Calculated properties

Within RPBE on rescaled r2SCAN geometries, an interstitial O atom in ditungsten carbide (P-31m, no. 162) (under 1 bar each of H2O and H2, if no compound forms) (remark: not checked against measurements) is found to have a log10 of the oxygen solubility (atoms per host atom) at 100 °C of -34.7, a log10 of the oxygen solubility (atoms per host atom) at 400 °C of -20.3 and a log10 of the oxygen solubility (atoms per host atom) at 800 °C of -13.5.